Computed values

With LC-ωPBE-D3(BJ)/SMD//B3LYP-D4 with no outer waters, we obtain for the aqueous complexation reaction [Hf(C₂H₃O₂)(OH)(H₂O)₄]2+ + C₂H₄O₂ = [Hf(C₂H₃O₂)₂(H₂O)₄]2+ + H₂O (ligand, in any protonation state: acetate) (remark: not checked against measurements, and ωB97M-V/SMD's mean absolute error on binding constants is 9.3 log units) a log10 of the equilibrium constant at 25 °C of 1.5.
Calculations on the exchange equilibrium [SiO₂(OH)₂]^2- + C₆H₆O₃ <=> [SiO₂(C₆H₅O₃)(OH)]^2- + H₂O in aqueous medium (ligand, in any protonation state: maltolate) with DLPNO-CCSD(T)/CBS//B3LYP-D4 plus ωB97M-V/SMD solvation with no outer waters (remark: not checked against measurements, and ωB97M-V/SMD's mean absolute error on binding constants is 9.3 log units) yield a log10 of the equilibrium constant at 25 °C of -1.5.
Calculations on the exchange equilibrium [WO₄]^2- + C₂H₅NO₂ <=> [WO₃(C₂H₃NO₂)]^2- + H₂O in aqueous medium (ligand, in any protonation state: acetohydroxamate) with DLPNO-CCSD(T)/CBS//B3LYP-D4 plus ωB97M-V/SMD solvation with no outer waters (remark: not checked against measurements, and ωB97M-V/SMD's mean absolute error on binding constants is 9.3 log units) yield a log10 of the equilibrium constant at 25 °C of 4.5.
With ωB97M-V/SMD//B3LYP-D4 with no outer waters, we obtain for Mo(OH)₄(H₂O)₂ + C₂H₅NO₂ = Mo(C₂H₄NO₂)(OH)₃(H₂O) + 2 H₂O (aqueous) (ligand, in any protonation state: glycinate) (remark: not checked against measurements, and ωB97M-V/SMD's mean absolute error on binding constants is 9.3 log units) a log10 of the equilibrium constant at 25 °C of 8.9 and a standard Gibbs energy of reaction at 25 °C of -50.8 kJ/mol.
Calculations on the complexation reaction [RuO(OH)₄] + C₂H₅NO₂ ⇌ [RuO₃(C₂H₅NO₂)(H₂O)] + H₂O in aqueous medium (ligand, in any protonation state: glycinate) with PBE0-D3(BJ)/SMD//B3LYP-D4 with 12 explicit outer waters (remark: not checked against measurements, and ωB97M-V/SMD's mean absolute error on binding constants is 2.5 log units; a structure keeps a stray imaginary mode) yield a log10 of the equilibrium constant at 25 °C of 5.5.
Calculations on aqueous [SiO(OH)₃]⁻ + C₉H₇NO ⇌ [Si(C₉H₆NO)(OH)₄]⁻ (ligand, in any protonation state: 8-hydroxyquinolinate) with PBE0-D3(BJ)/SMD//B3LYP-D4 with 12 explicit outer waters (remark: not checked against measurements, and ωB97M-V/SMD's mean absolute error on binding constants is 2.5 log units) yield a log10 of the equilibrium constant at 25 °C of -3.6.
Calculations on the complexation reaction [MoO₄]²⁻ + C₇H₆O₃ = [MoO₃(C₇H₄O₃)(H₂O)]²⁻ in water (ligand, in any protonation state: salicylate) with LC-ωPBE-D3(BJ)/SMD//B3LYP-D4 with no outer waters (remark: not checked against measurements, and ωB97M-V/SMD's mean absolute error on binding constants is 9.3 log units) yield a log10 of the equilibrium constant at 25 °C of -0.1.
With PBE0-D3(BJ)/SMD//B3LYP-D4 with no outer waters, we obtain for the aqueous equilibrium [TaO(OH)₄(H₂O)]⁻ + C₂H₅NO₂ ⇌ [TaO(C₂H₄NO₂)(OH)₃]⁻ + 2 H₂O (ligand, in any protonation state: acetohydroxamate) (remark: not checked against measurements, and ωB97M-V/SMD's mean absolute error on binding constants is 9.3 log units) a log10 of the equilibrium constant at 25 °C of 8.6.
With r2SCAN-D4/SMD//B3LYP-D4 with no outer waters, we obtain for the aqueous equilibrium [Zr(OH)4(H2O)2] + C4H4O4 ⇌ [Zr(C4H2O4)(OH)2(H2O)2] + 2 H2O (ligand, in any protonation state: maleate) (remark: not checked against measurements, and ωB97M-V/SMD's mean absolute error on binding constants is 9.3 log units) a log10 of the equilibrium constant at 25 °C of 8.8.
With ωB97M-V/SMD//B3LYP-D4 with 12 explicit outer waters, we obtain for the complexation reaction [NbO(C₆H₅O₂)(OH)₂(H₂O)] + C₆H₆O₂ ⇌ [Nb(C₆H₄O₂)(C₆H₅O₂)(OH)₂(H₂O)] + H₂O in aqueous medium (ligand, in any protonation state: catecholate) (remark: not checked against measurements, and ωB97M-V/SMD's mean absolute error on binding constants is 2.5 log units) a log10 of the equilibrium constant at 25 °C of 1.1 and a standard Gibbs energy of reaction at 25 °C of -6.0 kJ/mol.
With PBE0-D3(BJ)/SMD//B3LYP-D4 with no outer waters, we obtain for Zr(C₅H₇O₂)(OH)₃(H₂O) + C₅H₈O₂ = Zr(C₅H₇O₂)₂(OH)₂ + 2 H₂O (aqueous) (ligand, in any protonation state: acetylacetonate) (remark: not checked against measurements, and ωB97M-V/SMD's mean absolute error on binding constants is 9.3 log units) a log10 of the equilibrium constant at 25 °C of 6.9.
With PBE0-D3(BJ)/SMD//B3LYP-D4 with 12 explicit outer waters, we obtain for aqueous [MoO₃(OH)]⁻ + C₄H₆O₅ ⇌ [MoO₂(C₄H₄O₅)(OH)(H₂O)]⁻ (ligand, in any protonation state: L-malate) (remark: not checked against measurements, and ωB97M-V/SMD's mean absolute error on binding constants is 2.5 log units) a log10 of the equilibrium constant at 25 °C of 0.7.
With ωB97M-V/SMD//B3LYP-D4 with 12 explicit outer waters plus a DLPNO-CCSD(T) correction found without them, we obtain for the aqueous equilibrium [Zr(OH)4(H2O)2] + C6H5NO2 ⇌ [Zr(C6H4NO2)(OH)3(H2O)] + 2 H2O (ligand, in any protonation state: picolinate) (remark: not checked against measurements, and ωB97M-V/SMD's mean absolute error on binding constants is 2.5 log units) a log10 of the equilibrium constant at 25 °C of 8.2.
Calculations on the complexation reaction [WO₄]²⁻ + C₂H₆O₂ = [WO₃(C₂H₄O₂)(H₂O)]²⁻ in water (ligand, in any protonation state: ethylene glycol) with PBE0-D3(BJ)/SMD//B3LYP-D4 with no outer waters (remark: not checked against measurements, and ωB97M-V/SMD's mean absolute error on binding constants is 9.3 log units) yield a log10 of the equilibrium constant at 25 °C of -7.5.
With r2SCAN-D4/SMD//B3LYP-D4 with 12 explicit outer waters, we obtain for the complexation reaction [CrO₂(OH)₂] + C₂H₅NO₂ ⇌ [CrO₃(C₂H₅NO₂)] + H₂O in aqueous medium (ligand, in any protonation state: glycinate) (remark: not checked against measurements, and ωB97M-V/SMD's mean absolute error on binding constants is 2.5 log units; a species often fell apart among outer waters) a log10 of the equilibrium constant at 25 °C of 3.6.
Calculations on the ligand-exchange equilibrium [Hf(OH)₂(H₂O)₆]²⁺ + C₂H₄O₃ ⇌ [Hf(C₂H₂O₃)(H₂O)₆]²⁺ + 2 H₂O in water (ligand, in any protonation state: glycolate) with LC-ωPBE-D3(BJ)/SMD//B3LYP-D4 with no outer waters (remark: not checked against measurements, and ωB97M-V/SMD's mean absolute error on binding constants is 9.3 log units) yield a log10 of the equilibrium constant at 25 °C of 7.2.
Calculations on the aqueous complexation reaction [Zr(H₃SiO₄)(OH)(H₂O)₆]2+ + H₄SiO₄ = [Zr(H₃SiO₄)₂(H₂O)₆]2+ + H₂O (ligand, in any protonation state: silicate) with PBE0-D3(BJ)/SMD//B3LYP-D4 with 12 explicit outer waters (remark: not checked against measurements, and ωB97M-V/SMD's mean absolute error on binding constants is 2.5 log units) yield a log10 of the equilibrium constant at 25 °C of 1.9.
Calculations on the complexation reaction [Pt(OH)₄(H₂O)₂] + C₂H₄O₂ ⇌ [Pt(C₂H₃O₂)(OH)₃(H₂O)₂] + H₂O in aqueous medium (ligand, in any protonation state: acetate) with LC-ωPBE-D3(BJ)/SMD//B3LYP-D4 with no outer waters (remark: not checked against measurements, and ωB97M-V/SMD's mean absolute error on binding constants is 9.3 log units) yield a log10 of the equilibrium constant at 25 °C of 6.5.
Calculations on the exchange equilibrium [Hf(OH)₆]^2- + C₆H₆O₃ <=> [Hf(C₆H₅O₃)(OH)₅]^2- + H₂O in aqueous medium (ligand, in any protonation state: maltolate) with LC-ωPBE-D3(BJ)/SMD//B3LYP-D4 with no outer waters (remark: not checked against measurements, and ωB97M-V/SMD's mean absolute error on binding constants is 9.3 log units) yield a log10 of the equilibrium constant at 25 °C of 3.8.
Calculations on the aqueous equilibrium [B(H3SiO4)(OH)2] + H4SiO4 ⇌ [B(H3SiO4)2(OH)] + H2O (ligand, in any protonation state: silicate) with LC-ωPBE-D3(BJ)/SMD//B3LYP-D4 with no outer waters (remark: not checked against measurements, and ωB97M-V/SMD's mean absolute error on binding constants is 9.3 log units) yield a log10 of the equilibrium constant at 25 °C of -2.3.
Calculations on the complexation reaction [CrO₂(OH)₂] + C₂H₄O₂ ⇌ [CrO₃(C₂H₄O₂)] + H₂O in aqueous medium (ligand, in any protonation state: acetate) with PBE0-D3(BJ)/SMD//B3LYP-D4 with no outer waters (remark: not checked against measurements, and ωB97M-V/SMD's mean absolute error on binding constants is 9.3 log units) yield a log10 of the equilibrium constant at 25 °C of -3.8.
Calculations on the aqueous equilibrium [Hf(OH)4(H2O)2] + C6H6O ⇌ [Hf(C6H5O)(OH)3(H2O)2] + H2O (ligand, in any protonation state: phenolate) with r2SCAN-D4/SMD//B3LYP-D4 with 12 explicit outer waters (remark: not checked against measurements, and ωB97M-V/SMD's mean absolute error on binding constants is 2.5 log units) yield a log10 of the equilibrium constant at 25 °C of 1.7.
Calculations on the aqueous equilibrium [Hf(HPO4)(OH)4(H2O)]²⁻ + H3PO4 ⇌ [Hf(HPO4)(H2PO4)(OH)3(H2O)]²⁻ + H2O (ligand, in any protonation state: phosphate) with ωB97M-V/SMD//B3LYP-D4 with no outer waters (remark: not checked against measurements, and ωB97M-V/SMD's mean absolute error on binding constants is 9.3 log units) yield a log10 of the equilibrium constant at 25 °C of 14.2 and a standard Gibbs energy of reaction at 25 °C of -81.3 kJ/mol.
Calculations on the complexation reaction [TeF₂(OH)₂] + HF ⇌ [TeF₃(OH)] + H₂O in aqueous medium with LC-ωPBE-D3(BJ)/SMD//B3LYP-D4 with no outer waters (remark: not checked against measurements, and ωB97M-V/SMD's mean absolute error on binding constants is 9.3 log units) yield a log10 of the equilibrium constant at 25 °C of 1.2.
With PBE0-D3(BJ)/SMD//B3LYP-D4 with no outer waters, we obtain for the aqueous equilibrium [CrO2(OH)2] + C3H4O4 ⇌ [CrO2(C3H3O4)(OH)] + H2O (ligand, in any protonation state: malonate) (remark: not checked against measurements, and ωB97M-V/SMD's mean absolute error on binding constants is 9.3 log units) a log10 of the equilibrium constant at 25 °C of -4.8.
Calculations on WO(OH)₃(H₂O)₂ + C₄H₆O₆ = WO(C₄H₄O₆)(OH)(H₂O) + 3 H₂O (aqueous) (ligand, in any protonation state: L-tartrate) with ωB97M-V/SMD//B3LYP-D4 with 12 explicit outer waters (remark: not checked against measurements, and ωB97M-V/SMD's mean absolute error on binding constants is 2.5 log units) yield a log10 of the equilibrium constant at 25 °C of 3.5 and a standard Gibbs energy of reaction at 25 °C of -20.0 kJ/mol.
Calculations on the ligand exchange [TiO(OH)₄]²⁻ + C₂H₆O₂ → [TiO(C₂H₄O₂)(OH)₂]²⁻ + 2 H₂O in water (ligand, in any protonation state: ethylene glycol) with PBE0-D3(BJ)/SMD//B3LYP-D4 with 12 explicit outer waters (remark: not checked against measurements, and ωB97M-V/SMD's mean absolute error on binding constants is 2.5 log units) yield a log10 of the equilibrium constant at 25 °C of 6.1.
With ωB97M-V/SMD//B3LYP-D4 with 12 explicit outer waters plus a DLPNO-CCSD(T) correction found without them, we obtain for the aqueous equilibrium [Zr(OH)4(H2O)2] + C6H6O3 ⇌ [Zr(C6H5O3)(OH)3(H2O)] + 2 H2O (ligand, in any protonation state: maltolate) (remark: not checked against measurements, and ωB97M-V/SMD's mean absolute error on binding constants is 2.5 log units) a log10 of the equilibrium constant at 25 °C of 7.5.
Calculations on Zr(OH)₄(H₂O)₂ + C₄H₆O₄ = Zr(C₄H₄O₄)(OH)₂(H₂O)₂ + 2 H₂O (aqueous) (ligand, in any protonation state: succinate) with r2SCAN-D4/SMD//B3LYP-D4 with no outer waters (remark: not checked against measurements, and ωB97M-V/SMD's mean absolute error on binding constants is 9.3 log units) yield a log10 of the equilibrium constant at 25 °C of 6.3.
With ωB97M-V/C-PCM//B3LYP-D4 with no outer waters, we obtain for the aqueous equilibrium [TaO(H3SiO4)(OH)3(H2O)]⁻ + H4SiO4 ⇌ [Ta(H3SiO4)2(OH)4]⁻ + H2O (ligand, in any protonation state: silicate) (remark: not checked against measurements, and ωB97M-V/SMD's mean absolute error on binding constants is 9.3 log units) a log10 of the equilibrium constant at 25 °C of 7.3.
With LC-ωPBE-D3(BJ)/SMD//B3LYP-D4 with no outer waters, we obtain for the complexation reaction [As(C₂H₃O₂)(OH)₂] + C₂H₄O₂ ⇌ [As(C₂H₃O₂)₂(OH)] + H₂O in aqueous medium (ligand, in any protonation state: acetate) (remark: not checked against measurements, and ωB97M-V/SMD's mean absolute error on binding constants is 9.3 log units) a log10 of the equilibrium constant at 25 °C of -4.0.
Calculations on the ligand exchange [WO₂(C₃H₂O₄)(OH)₂]²⁻ + C₃H₄O₄ → [WO₂(C₃H₂O₄)₂]²⁻ + 2 H₂O in water (ligand, in any protonation state: malonate) with r2SCAN-D4/SMD//B3LYP-D4 with no outer waters (remark: not checked against measurements, and ωB97M-V/SMD's mean absolute error on binding constants is 9.3 log units) yield a log10 of the equilibrium constant at 25 °C of 6.3.